DFT results

formula; system; theory; remark; average phonon-defect scattering rate at 2 THz due to force-constant changes only [ns⁻¹]; average phonon-defect scattering rate at 3 THz due to force-constant changes only [ns⁻¹]; average phonon-defect scattering rate at 4 THz due to force-constant changes only [ns⁻¹]; average phonon-defect scattering rate at 6 THz due to force-constant changes only [ns⁻¹]; average phonon-defect scattering rate at 8 THz due to force-constant changes only [ns⁻¹]; average phonon-defect scattering rate at 12 THz due to force-constant changes only [ns⁻¹]
4H-silicon carbide; Y at the Si position (YSi), 4H, Si(k) site, q = -1, defect concentration 1×10²⁰ cm⁻³, free-carrier scattering neglected; r2SCAN + T-matrix and Boltzmann transport; "this method missed its lab check on dopants that give free carriers; the defect's scattering is probably a little low"; 0.48; 3.1; 17; 340; 120; 53